(110) LaCN2F surface in P21/m, d_slab = 12.6 Å by SCAN+rVV10 → conduction band minimum below the vacuum level 2.2 eV
BaSnZnSb2 in Cc, Sn_Zn^0 center, 30-site supercell by r2SCAN → mean density of states in a window of roughly ±0.4 eV centred on EF 0.211 states/eV per atom
TiMo3Se5Te3 in P1, neutral Se interstitial, 24-atom cell, from the pure elements by HSE06 (remark: doubtful: it includes the strain energy of another functional's geometry) → formation energy E_f 1.9 eV
Mg6S4TeSe in P1 by LDA (remark: doubtful) → hole effective mass (harmonic mean over directions) 0.620 mₑ